[RPBE ΔSCF on r²SCAN+rVV10 geometries] TiN(100) (clean surface), C atom (in C3H5O2; bonded to 3 H and C) of reacted EtCOOH (split into C3H5O2 (on Ti) and H (on Ti)), coverage 0.86 per nm² (remark: not checked against measurements; other products may be lower; the hole is probably overscreened in this small cell; a charge-transfer final state, so the main line may lie higher): core-level C 1s binding-energy shift (relative to C bonded to 3 H and C in gaseous EtCOOH, after adding the adsorbate-free surface's work function) = -2.20 eV
[ωB97M-V//ωB97X-D3(BJ)] gas-phase fragmentation of SeO(OH)⁺ to O⁺ and neutral Se(OH) (remark: not checked against measurements): dissociation energy at 0 K = 8.78 eV
[HSE06 on r²SCAN geometries] amorphous Ga-Zn oxide (Ga:Zn = 1:2), O vacancy holding one H (charge 0; as H on metal; the missing O was bonded to 2 Ga and 2 Zn; nearest metals Ga at 1.8 Å, Zn at 2.6 Å, Zn at 2.8 Å, Zn at 3.3 Å and Ga at 3.4 Å) (remark: not checked against measurements; a learned potential made the glass; this form is never the stable one in HSE06): standard deviation of the whole ESR pattern from In, Ga and H hyperfine splittings = 61.2 mT, standard deviation of the whole ESR pattern from In, Ga and H hyperfine splittings (without the nucleus that adds most) = 0.2 mT, participation ratio of the spin (as a share of a cell of about 160 atoms) = 0.041
[HSE06 on r²SCAN geometries] amorphous InGaZnO_x (In/Ga/Zn molar ratio 1/1/4), O atom (bonded to 1 In, 1 Ga and 1 Zn; to 1 In and 3 Zn without the defect; 2.09 Å from the defect) at an O vacancy (charge +2; the missing O was bonded to 1 Ga and 3 Zn; nearest metals Zn at 1.8 Å, Zn at 2.3 Å, Zn at 2.3 Å, Ga at 2.3 Å and Ga at 3.2 Å) (remark: such values missed their lab check; a learned potential made the glass; includes a lasting rearrangement of the glass): quadrupole coupling C_Q of ¹⁷O = 3.62 MHz
[r²SCAN-D4//ωB97X-D3(BJ)] gas-phase dissociation GaCl2(OPh) → GaCl2 + OPh (remark: not checked against measurements): bond dissociation energy at 0 K = 2.71 eV
[LAK on r²SCAN geometries] amorphous Ga-Zn-O with Ga:Zn = 1:1, O atom (bonded to 2 Ga and 1 Zn; 2.81 Å from the defect) at an O vacancy holding one H (charge +1; as H on metal; the missing O was bonded to 2 Ga and 2 Zn; nearest metals Zn at 1.6 Å, Zn at 1.9 Å, Ga at 3.1 Å, Zn at 3.1 Å and Ga at 3.2 Å) (remark: such values missed their lab check; a learned potential made the glass; includes a lasting rearrangement of the glass): quadrupole coupling C_Q of ¹⁷O = 5.65 MHz
[RPBE] C54-TiSi₂, Y_Ti (remark: not checked against measurements): relaxation volume = 16.0 Å³, slope of the formation energy with tensile biaxial strain in the (001) plane = -199 meV/%, slope of the formation energy with tensile strain under uniaxial stress along [100] = -92 meV/%
[r²SCAN] glassy Ga₂O₃, O atom (bonded to 4 Ga; 3.39 Å from the defect) at interstitial H (charge +1; as a hydroxyl; nearest metals Ga at 2.5 Å, Ga at 2.7 Å, Ga at 2.8 Å, Ga at 2.8 Å and Ga at 2.8 Å) (remark: not checked against measurements; a learned potential made the glass; without the cell's charged background, about 0.2 eV higher per unit of positive charge; with the core hole its sign may differ): initial-state O 1s binding-energy shift (relative to its element's mean in the defect-free film) = 0.07 eV, initial-state O 1s binding-energy shift (relative to the same atom without the defect) = 0.38 eV
[r²SCAN+rVV10] amorphous SiBCN with 8% H (modelled as Si28B24N54C8H10), reaction B-C + H2O → B-OH + H-C of one molecule with one B-C bond, at one 1.59 Å bond picked for a low transition state, with the attacked B bonded to 2 N and 1 C, and the leaving C to 3 B and 1 Si at angles of 99°, 116° and 126° to the bond, at the transition state (remark: the glass is a bond-switching model): Bader charge of the attacked B = 2.20 e, Bader charge of the leaving C = -2.46 e, Bader charge of the molecule's O = -1.38 e, Bader charge of the transferred H = 0.52 e
[DD-PBE0 on HSE06 geometries] 4H-SiC (P63mc), B on C's site next to a vacancy of C, 4H polytype, charge 0, spin 1/2, on the quasi-cubic site of C and the quasi-cubic site of C, about C1 symmetry, nucleus: Si with 2 C at 1.87 Å and 1 B at 1.92 Å, 3.23 Å from the atom with the most spin: net spin on the atom (in its Voronoi cell) = 0.111 electrons
[HSE06] O vacancy near the interface of monoclinic HfO₂ with its (001) face on amorphous SiO₂, 0.8 Å into the monoclinic HfO2 from interface 2, at a site bonded to 2 Hf (remark: one site in one model; this method missed its lab check): isotropic Hf-177 hyperfine coupling of the atom with the most spin (charge state +1) = 418.7 MHz
[r²SCAN+rVV10] AlMe3 adsorbed on hydroxylated bixbyite Y2O3(111), with 3.1 bridging OH per nm², coverage 0.52 per nm², intact (remark: not checked against measurements; counts from the monomer, though the vapour can be largely dimers): adsorption energy (negative if bound) = -2.79 eV